With r²SCAN, we obtain for a B_i center in cubic InP (F-43m) (charge state +1) a distance from B to In (the 3rd to 4th nearest In) of 3.12 Å and a stretching force constant between B and In (the 3rd to 4th nearest In) of 0.3 eV/Å².